DFT results

With r2SCAN meta-GGA, we obtain for Ca12Al14O33 (I-4) a nearest-neighbour Al–O distance of 1.72 angstrom and a nearest-neighbour Ca–O distance of 2.13 angstrom.
With r2SCAN+U, we obtain for FeO5Pb2 (Cmcm, #63) a nearest-neighbour Fe–O distance of 1.94 angstrom and a nearest-neighbour Pb–O distance of 2.18 angstrom.
Calculations on Cl11La6Rh (C2/m, #12) with r2SCAN+rVV10 yield a nearest-neighbour La–Rh distance of 2.53 angstrom and a nearest-neighbour La–Cl distance of 2.89 angstrom.
With r2SCAN meta-GGA, we obtain for NbMo3Fe8 (P3m1) a Fe–Fe nearest-neighbor distance of 2.37 angstrom, a nearest-neighbour Mo–Fe distance of 2.75 angstrom and a nearest-neighbour Nb–Fe distance of 2.82 angstrom.
With r2SCAN meta-GGA, we obtain for F6IrLiTl (C2/c, #15) a nearest-neighbour Ir–F distance of 1.93 angstrom, a nearest-neighbour Li–F distance of 1.98 angstrom and a nearest-neighbour Tl–F distance of 2.72 angstrom.
With r2SCAN meta-GGA, we obtain for Au2BaMg2Sn2 (R-3m, #166) a nearest-neighbour Au–Sn distance of 2.79 angstrom, a nearest-neighbour Mg–Au distance of 2.83 angstrom and a nearest-neighbour Ba–Sn distance of 3.56 angstrom.
Calculations on AuBa2CaSr (P4/mmm, #123) with r2SCAN meta-GGA yield a nearest-neighbour Sr–Au distance of 3.12 angstrom, a nearest-neighbour Ba–Au distance of 3.21 angstrom and a nearest-neighbour Ba–Ca distance of 4.47 angstrom.
Calculations on Nb2SbTa (Ama2, #40) with r2SCAN meta-GGA yield a Nb–Nb nearest-neighbor distance of 2.63 angstrom, a nearest-neighbour Ta–Nb distance of 2.64 angstrom and a nearest-neighbour Nb–Sb distance of 2.94 angstrom.
With r2SCAN meta-GGA, we obtain for HfZr2AuN (P4/mmm) a nearest-neighbour Hf–N distance of 2.19 angstrom, a nearest-neighbour Zr–N distance of 2.22 angstrom and a nearest-neighbour Zr–Au distance of 3.12 angstrom.
With r2SCAN+rVV10, we obtain for GeNO2 (P2/m, #10) a N–N nearest-neighbor distance of 1.09 angstrom and a nearest-neighbour Ge–O distance of 1.76 angstrom.
With r2SCAN meta-GGA, we obtain for KBe2F5 (C2) a nearest-neighbour Be–F distance of 1.49 angstrom and a nearest-neighbour K–F distance of 2.68 angstrom.
Calculations on MnHf(AsO4)2 (I-4m2) with r2SCAN+U yield a nearest-neighbour As–O distance of 1.68 angstrom, a nearest-neighbour Hf–O distance of 2.13 angstrom and a nearest-neighbour Mn–O distance of 2.18 angstrom.
With r2SCAN meta-GGA, we obtain for O12Pa3Sr5 (P-62m, #189) a nearest-neighbour Pa–O distance of 2.14 angstrom and a nearest-neighbour Sr–O distance of 2.46 angstrom.
Calculations on CCo4Ga2Mn2 (I4/mmm, #139) with r2SCAN meta-GGA yield a nearest-neighbour Mn–C distance of 1.88 angstrom, a nearest-neighbour Co–C distance of 1.92 angstrom and a nearest-neighbour Co–Ga distance of 2.56 angstrom.
With r2SCAN+rVV10, we obtain for Ge3La8SbTe4 (R-3m, #166) a nearest-neighbour La–Ge distance of 3.09 angstrom, a nearest-neighbour La–Sb distance of 3.18 angstrom and a nearest-neighbour La–Te distance of 3.24 angstrom.
With r2SCAN+U, we obtain for AlCrMoO6 (P42nm) a nearest-neighbour Al–O distance of 1.88 angstrom, a nearest-neighbour Mo–O distance of 1.89 angstrom and a nearest-neighbour Cr–O distance of 1.95 angstrom.